Computed values

Within r²SCAN+rVV10, SiMe3Cl adsorbed on bare rutile GeO2(110) (coverage 0.93 per nm², intact) (remark: at best metastable, as a reacted form is lower in r2SCAN+rVV10) is found to have a shortest interfacial Cl-Ge bond, adsorbate Cl to substrate Ge of 2.65 Å, a largest change in silicon-chlorine bond length on adsorption of 0.061 Å and a largest change in silicon-carbon bond length on adsorption of -0.013 Å.